Within r2SCAN + SOC, holes in K3As (P63/mmc) (remark: The undoped crystal's own electrons and holes change the coefficient by 10 μV/K or more up to 10¹⁹ per cm³ at 600 K and up to 10²⁰ at 900 K, and the second set's often at heavier doping and lower temperature too. Those values, of which some even have their sign reversed, hang on the gap, and on giving electrons and holes the same relaxation time. r2SCAN usually makes a gap too narrow. HSE06 gives these bands a gap of 0.71 eV; The holes are so heavy that they may hop rather than move in bands, which the calculation assumes) is found to have a highest power factor over relaxation time (300 K) of 24 ×10¹⁰ W/(m K² s), a highest power factor over relaxation time (600 K) of 24 ×10¹⁰ W/(m K² s) and a highest power factor over relaxation time (900 K) of 23 ×10¹⁰ W/(m K² s). Electrons in the conduction band of orthorhombic LaCN2F (Cmcm, #63) was studied in HSE06 + SOC, where its highest power factor over relaxation time (300 K) equals 3.6 ×10¹⁰ W/(m K² s), its highest power factor over relaxation time (600 K) equals 10 ×10¹⁰ W/(m K² s) and its highest power factor over relaxation time (900 K) equals 18 ×10¹⁰ W/(m K² s). Within r2SCAN + SOC, holes in cubic HfO2 (Fm-3m, #225) is found to have a highest power factor over relaxation time (300 K) of 27 ×10¹⁰ W/(m K² s), a highest power factor over relaxation time (600 K) of 78 ×10¹⁰ W/(m K² s) and a highest power factor over relaxation time (900 K) of 130 ×10¹⁰ W/(m K² s). Within r2SCAN + SOC, holes in RbH5P2O8 (C2/c) (remark: The holes are so heavy that they may hop rather than move in bands, which the calculation assumes) is found to have a highest power factor over relaxation time (300 K) of 4.7 ×10¹⁰ W/(m K² s), a highest power factor over relaxation time (600 K) of 4.8 ×10¹⁰ W/(m K² s) and a highest power factor over relaxation time (900 K) of 5.0 ×10¹⁰ W/(m K² s).